Calculations on atomic F adsorbed on bare wurtzite ZnO(10-10) (surface concentration 0.75E14 cm-2) with r²SCAN+rVV10 (remark: a self-trapped state could be lower; the gap nearly closes, so it's sensitive to the cell and method) yield a shortest adsorbate–surface F–Zn distance of 1.99 Å.